First-principles data

Sr- and Mo-codoped o-HfO2 (Pca2₁), Sr at 3.12% and Mo at 3.12% of the cation sublattice, no applied stress, random alloy modelled by one Hf30SrMoO64 SQS, single-domain, axis convention: 1 the longest axis, 3 parallel to P on the fluorite-referenced branch by r2SCAN+rVV10 (remark: not checked against measurements) => elastic constant C44 92 GPa, elastic constant C55 90 GPa, elastic constant C66 131 GPa
N-doped Pca2₁ Hf0.5Zr0.5O2 with N substituting on 3.12% of the anion sublattice and compensating O vacancies on 1.56% of O sites, (111) film, 0% biaxial strain, Hf16Zr16O61N2 SQS cell, single domain, axis 1 = long axis, axis 3 ∥ P (fluorite reference) by DFT-r2SCAN (remark: not checked against measurements) => elastic constant C44 86 GPa, elastic constant C55 83 GPa, elastic constant C66 118 GPa
polar orthorhombic HfO2 (space group Pca2_1) with 6.25% of the cations replaced by Al and 3.12% of the anions replaced by H, no applied stress, random alloy modelled by one Hf30Al2O62H2 SQS, single-domain, axis convention: 1 the longest axis, 3 parallel to P on the fluorite-referenced branch by DFT-PBEsol (remark: not checked against measurements) => elastic constant C44 90 GPa, elastic constant C55 77 GPa, elastic constant C66 120 GPa
polar orthorhombic Hf0.75Zr0.25O2 (space group 29) with cation-site Gd at 6.25% and compensating O vacancies on 1.56% of the O sublattice, no applied stress, random alloy modelled by one Hf23Zr7Gd2O63 SQS, single-domain, axis convention: 1 the longest axis, 3 parallel to P on the fluorite-referenced branch by r2SCAN+rVV10 (remark: not checked against measurements) => elastic constant C44 89 GPa, elastic constant C55 84 GPa, elastic constant C66 121 GPa
polar orthorhombic (Pca21) HfO2 with Mg on 6.25% of the cation sites and compensating vacancies on 3.12% of the O sites, (001) film at -2% biaxial strain, one quasi-random Hf30Mg2O62 cell, single domain, axis 1 the long one and 3 along the polarization as counted from fluorite by DFT-PBEsol (remark: not checked against measurements) => elastic constant C44 69 GPa, elastic constant C55 83 GPa, elastic constant C66 114 GPa
polar orthorhombic ZrO2 (space group 29) with cation-site Eu at 12.5% and compensating O vacancies on 3.12% of the O sublattice, no applied stress, random alloy modelled by one Zr28Eu4O62 SQS, single-domain, axis convention: 1 the longest axis, 3 parallel to P on the fluorite-referenced branch by DFT-PBEsol (remark: not checked against measurements; a more distorted form of the stress-free polar phase is lower) => elastic constant C44 65 GPa, elastic constant C55 62 GPa, elastic constant C66 92 GPa
Y- and P-codoped o-Hf0.5Zr0.5O2 (Pca2₁), Y at 6.25% and P at 6.25% of the cation sublattice, no applied stress, random alloy modelled by one Hf14Zr14Y2P2O64 SQS, single-domain, axis convention: 1 the longest axis, 3 parallel to P on the fluorite-referenced branch by DFT-r2SCAN (remark: not checked against measurements) => elastic constant C44 77 GPa, elastic constant C55 61 GPa, elastic constant C66 94 GPa